Relaxed structures from a DFT study of CF2 adsorbed on GaN(10-10), with one F on each top Ga and one H on each top N

They can include metastable forms and reference structures, such as a clean host or a free molecule. Learned potentials proposed many of the starting structures, and made any amorphous part.

A slab (CF14Ga48H12N48), relaxed in r2SCAN+rVV10 with the first 60 atoms held:
123
Lattice="10.8451 0 0 -4.9375 9.0948 0 0 0 29" pbc="T T F"
F 1.775 0.061 5
F 4.566 1.577 5.001
F 7.358 3.093 5.001
F -0.695 4.609 5
F 2.098 6.124 5
F 4.889 7.641 5
H 8.356 1.256 5.646
H 0.303 2.772 5.646
H 3.095 4.287 5.646
H 5.887 5.803 5.646
H -2.166 7.319 5.646
H 0.626 8.835 5.646
Ga 1.409 0.735 6.594
N 8.537 0.923 6.599
Ga 4.201 2.25 6.594
N 0.484 2.439 6.599
Ga 6.993 3.766 6.594
N 3.276 3.954 6.599
Ga -1.06 5.282 6.594
N 6.068 5.47 6.599
Ga 1.732 6.798 6.594
N -1.985 6.986 6.599
Ga 4.524 8.314 6.594
N 0.807 8.502 6.599
Ga 6.811 0.772 7.478
N 3.098 0.953 7.52
Ga -1.242 2.288 7.478
N 5.89 2.469 7.52
Ga 1.55 3.803 7.478
N -2.163 3.984 7.52
Ga 4.343 5.319 7.478
N 0.629 5.5 7.52
Ga -3.711 6.835 7.478
N 3.421 7.016 7.52
Ga -0.918 8.351 7.478
N -4.632 8.532 7.52
Ga 0 0 9.345
N 7.122 0.199 9.311
Ga 2.792 1.516 9.345
N -0.931 1.714 9.311
Ga 5.585 3.031 9.345
N 1.862 3.23 9.311
Ga -2.469 4.547 9.345
N 4.654 4.746 9.312
Ga 0.324 6.063 9.345
N -3.399 6.262 9.311
Ga 3.116 7.579 9.345
N -0.607 7.777 9.311
Ga 5.423 0 10.237
Ga 8.214 1.516 10.238
Ga 0.162 3.032 10.237
Ga 2.954 4.548 10.237
Ga 5.746 6.063 10.238
Ga -2.307 7.579 10.237
N 1.7 0.198 10.264
N 4.492 1.714 10.264
N 7.284 3.23 10.265
N -0.769 4.745 10.264
N 2.023 6.261 10.264
N 4.816 7.777 10.264
Ga 1.397 0.758 12.093
N 8.519 0.955 12.068
Ga 4.187 2.276 12.096
N 0.467 2.471 12.066
Ga 6.979 3.792 12.096
N 3.263 3.991 12.073
Ga -1.074 5.307 12.096
N 6.05 5.504 12.073
Ga 1.718 6.82 12.093
N -2.008 7.016 12.073
Ga 4.512 8.336 12.096
N 0.789 8.534 12.066
Ga 6.815 0.76 12.981
N 3.096 0.955 13.019
Ga -1.234 2.277 12.982
N 5.887 2.476 13.023
Ga 1.558 3.79 12.982
N 8.677 3.99 13.023
Ga 4.356 5.308 13.002
N 0.627 5.503 13.019
Ga 7.137 6.817 13.002
N 3.417 7.015 13.015
Ga -0.912 8.337 12.982
N -4.63 8.534 13.015
Ga -0.004 0.019 14.841
N 7.117 0.195 14.801
N -0.925 1.715 14.801
N 1.864 3.224 14.803
N 4.668 4.752 14.838
N 7.432 6.253 14.838
Ga 3.099 7.594 14.841
N -0.604 7.772 14.802
Ga 2.784 1.527 14.853
Ga 5.574 3.045 14.855
Ga -2.476 4.563 14.855
Ga 0.315 6.075 14.852
N 1.72 0.16 15.734
Ga 8.231 1.484 15.716
N 4.511 1.675 15.726
Ga 0.176 3.007 15.73
N 7.303 3.194 15.733
Ga 2.962 4.519 15.733
N -0.748 4.707 15.725
N 2.042 6.224 15.733
Ga -2.288 7.554 15.736
N 4.813 7.777 15.694
Ga 0.496 9.07 15.73
Ga 5.746 6.06 15.809
H 4.632 8.117 16.645
H 1.53 0.493 16.685
H 4.321 2.008 16.677
H 7.165 3.461 16.712
H -0.925 5.05 16.675
H 1.863 6.564 16.684
F 8.577 0.845 17.327
F 0.543 2.333 17.323
F 3.341 3.761 17.291
F -1.838 6.82 17.286
F 0.868 8.399 17.323
C 5.914 5.881 17.811
F 6.64 4.829 18.282
F 6.501 7.007 18.296
F 4.705 5.819 18.409

A slab (CF14Ga48H12N48), relaxed in r2SCAN+rVV10 with the first 60 atoms held:
123
Lattice="10.8451 0 0 -4.9375 9.0948 0 0 0 29" pbc="T T F"
F 1.775 0.061 5
F 4.566 1.577 5.001
F 7.358 3.093 5.001
F -0.695 4.609 5
F 2.098 6.124 5
F 4.889 7.641 5
H 8.356 1.256 5.646
H 0.303 2.772 5.646
H 3.095 4.287 5.646
H 5.887 5.803 5.646
H -2.166 7.319 5.646
H 0.626 8.835 5.646
Ga 1.409 0.735 6.594
N 8.537 0.923 6.599
Ga 4.201 2.25 6.594
N 0.484 2.439 6.599
Ga 6.993 3.766 6.594
N 3.276 3.954 6.599
Ga -1.06 5.282 6.594
N 6.068 5.47 6.599
Ga 1.732 6.798 6.594
N -1.985 6.986 6.599
Ga 4.524 8.314 6.594
N 0.807 8.502 6.599
Ga 6.811 0.772 7.478
N 3.098 0.953 7.52
Ga -1.242 2.288 7.478
N 5.89 2.469 7.52
Ga 1.55 3.803 7.478
N -2.163 3.984 7.52
Ga 4.343 5.319 7.478
N 0.629 5.5 7.52
Ga -3.711 6.835 7.478
N 3.421 7.016 7.52
Ga -0.918 8.351 7.478
N -4.632 8.532 7.52
Ga 0 0 9.345
N 7.122 0.199 9.311
Ga 2.792 1.516 9.345
N -0.931 1.714 9.311
Ga 5.585 3.031 9.345
N 1.862 3.23 9.311
Ga -2.469 4.547 9.345
N 4.654 4.746 9.312
Ga 0.324 6.063 9.345
N -3.399 6.262 9.311
Ga 3.116 7.579 9.345
N -0.607 7.777 9.311
Ga 5.423 0 10.237
Ga 8.214 1.516 10.238
Ga 0.162 3.032 10.237
Ga 2.954 4.548 10.237
Ga 5.746 6.063 10.238
Ga -2.307 7.579 10.237
N 1.7 0.198 10.264
N 4.492 1.714 10.264
N 7.284 3.23 10.265
N -0.769 4.745 10.264
N 2.023 6.261 10.264
N 4.816 7.777 10.264
Ga 1.397 0.758 12.093
N 8.519 0.956 12.068
Ga 4.187 2.276 12.096
N 0.467 2.471 12.065
Ga 6.979 3.793 12.096
N 3.263 3.991 12.073
Ga -1.074 5.307 12.096
N 6.05 5.504 12.073
Ga 1.719 6.82 12.093
N -2.008 7.017 12.072
Ga 4.512 8.336 12.096
N 0.789 8.534 12.065
Ga 6.815 0.761 12.981
N 3.096 0.956 13.019
Ga -1.234 2.277 12.981
N 5.887 2.476 13.023
Ga 1.558 3.791 12.982
N 8.678 3.99 13.022
Ga 4.356 5.308 13.002
N 0.627 5.503 13.019
Ga 7.138 6.818 13.001
N 3.418 7.016 13.015
Ga -0.912 8.337 12.982
N -4.63 8.534 13.015
Ga -0.004 0.018 14.842
N 7.117 0.195 14.801
N -0.924 1.715 14.801
N 1.865 3.224 14.802
N 4.669 4.753 14.839
N 7.433 6.253 14.836
Ga 3.099 7.594 14.841
N -0.604 7.772 14.801
Ga 2.784 1.528 14.852
Ga 5.575 3.046 14.855
Ga -2.475 4.563 14.853
Ga 0.315 6.076 14.852
N 1.721 0.16 15.734
Ga 8.232 1.484 15.716
N 4.511 1.676 15.725
Ga 0.176 3.008 15.73
N 7.304 3.194 15.732
Ga 2.962 4.519 15.732
N -0.748 4.707 15.724
N 2.042 6.224 15.733
Ga -2.288 7.555 15.735
N 4.813 7.776 15.695
Ga 0.496 9.07 15.729
Ga 5.748 6.06 15.809
H 4.635 8.116 16.646
H 1.531 0.491 16.686
H 4.321 2.009 16.677
H 7.168 3.463 16.71
H -0.925 5.049 16.675
H 1.864 6.563 16.685
F 8.577 0.849 17.328
F 0.542 2.335 17.323
F 3.342 3.766 17.292
F -1.835 6.824 17.286
F 0.868 8.401 17.323
C 5.942 5.883 17.81
F 6.711 4.853 18.265
F 6.505 7.027 18.284
F 4.75 5.781 18.433
